Calculated properties

formula, space group, case, method, remark, result
trigonal Fe9PtPd2, "P-3m1, #164", -, DFT (PBEsol), -, magnetic moment 2.05 μB per atom
Hf2Nb4CN5, P3m1, "neutral Nb vacancy (site 1 of 4), 48-atom cell", DFT (PBEsol), -, density of states within about 0.4 eV of the Fermi level 0.289 states/eV per atom
orthorhombic Y7Pd2Se2, "Imm2, #44", "(010)-oriented surface, 7.6 Å thick layer", HSE06 hybrid DFT, -, calculated band gap 0.00 eV
tetragonal BaPdCuGa2, "P4/nmm, #129", -, v2-sregTM, -, calculated band gap 0.00 eV
hexagonal ordered Ge0.75Si0.25C, "P-6m2, #187", "V_{Si}^0 defect, vs. pure elements, 32 atoms/cell", r²SCAN+rVV10, -, formation energy 7.95 eV
cubic Rb2CaZnF6, "Fm-3m, #225", -, HSE06 hybrid DFT, -, lattice constant a 8.602 Å
orthorhombic FeNiSnO4, "Imma, #74", "Bi_{Fe} defect, 1-in-4 replacement", r2SCAN meta-GGA, -, substitution energy 2.51 eV
tetragonal AlB2P2As, "I-4m2, #119", -, PET-OMAD-S+D3(BJ) (machine-learned potential), -, volume 14.6 Å³ per atom
Mg3RhAl3Si2, P-62m, "(10-10) surface, 17.4 Å film", HISS, doubtful: it includes the strain energy of another functional's geometry, surface energy 1.02 J/m²
rhombohedral InAu2SbBi2, "R3m, #160", -, DFT-LDA, -, density of states within about 0.2 eV of the Fermi level 0.402 states/eV per atom
tetragonal TaW3, "P4/mmm, #123", "Zr_{Ta} defect, 1-in-8 replacement", rev-vdW-DF2, doubtful: it includes the strain energy of another functional's geometry, substitution energy 0.70 eV
CaCuO2, Cmcm, -, HSE06 hybrid DFT, "doubtful: the k-points may have missed a band edge, or a crossing of bands", density of states within about 0.4 eV of the Fermi level 0.114 states/eV per atom
Zr3Au2Zn4, C2/m, -, HSE06 hybrid DFT, -, calculated band gap 0.00 eV
BaHfAs2, P63/mmc, "(11-20) surface, 6.0 Å film", r2SCAN meta-GGA, -, calculated band gap 0.00 eV
hexagonal Mn3Cu4Ge2, "P-62m, #189", "Si_{Ge} defect, 1-in-6 replacement", HISS, -, density of states within about 0.4 eV of the Fermi level 0.242 states/eV per atom; spin polarisation near the Fermi level -20.63 %; net spin moment of the cell 34.36 μB; largest spin moment on one atom 4.076 μB
monoclinic ordered InP0.4Sb0.6, "Cm, #8", "V_{P}^0 defect (site 2 of 2), vs. pure elements, 40 atoms/cell", DFT-LDA, doubtful: it includes the strain energy of another functional's geometry, formation energy 2.08 eV